HSE06 hybrid DFT gives a Hf–vacancy defect pair (HfAl–VN) in wurtzite aluminum nitride (charge -1, spin 1/2, about C1 symmetry, nucleus: Al with 3 N at 1.93 to 1.96 Å, 2.84 Å from the atom with the most spin) (remark: the isotropic part lacks core polarization) an isotropic hyperfine parameter a for ²⁷Al of 190 MHz and an axial part b of the aluminum-27 hyperfine interaction (A∥ = A_iso + 2b) of 14.2 MHz.

PBEsol on HSE06 geometries predicts that an Ir-on-Al substitution (IrAl) in alpha-alumina (charge +1, spin 1/2, about C3 symmetry, nucleus: Al with 6 O at 1.84 to 1.99 Å, 3.57 Å from the atom with the most spin, mean of 3 alike) (remark: the isotropic part lacks core polarization) has an isotropic hyperfine parameter a for ²⁷Al of 2.13 MHz and an axial part b of the aluminum-27 hyperfine interaction (A∥ = A_iso + 2b) of 0.77 MHz.